Calculated properties

In<sub>2</sub>BiSe<sub>3</sub>S in C2/m / DFT (r2SCAN) / E<sub>f</sub>: -0.52 eV/atom
Ti<sub>4</sub>MoBi in C2/m, Sb atom occupying a Bi lattice site, on 1 of 6 sublattice sites / DFT (r2SCAN) / substitution energy: -0.96 eV
Rb<sub>3</sub>NiO<sub>2</sub> in P4<sub>2</sub>/mnm / SevenNet-0 (machine-learned potential) / atomic volume: 25.2 A^3/atom
tetragonal perovskite SrNbO<sub>3</sub> in I4/mcm, neutral O vacancy (4-fold site), 40-atom supercell / DFT (r2SCAN) / average outward displacement of the defect's nearest neighbors: -0.056 angstrom / maximum atomic displacement in the host lattice: 0.149 angstrom
Mn2HfWO8 in Cmmm, (010) surface, 7.0 Å film / PBEsol+DMFT (remark: not the ground state) / largest screened d-shell local moment in the paramagnetic phase: 3.913 μB / largest equal-time local magnetic moment of any d shell: 3.988 μB
Ca<sub>6</sub>Zn<sub>5</sub>Ga(010) slab in Cmmm, slab thickness = 15.3 Å / DFT (r2SCAN) / γ<sub>surf</sub>: 0.73 J/m2
Mo<sub>6</sub>Ag in Fmmm / EAM (force field) / frequency of the lowest Γ-point optical mode (negative values denote imaginary frequencies): 52.77 1/cm
Ti<sub>2</sub>CoGa in P4/mmm, Pd atom occupying a Co lattice site, on 1 of 8 sublattice sites / hybrid DFT (HSE06) / near-Fermi-level density of states (DOS, window half-width ≈ 0.4 eV): 0.568 states/eV per atom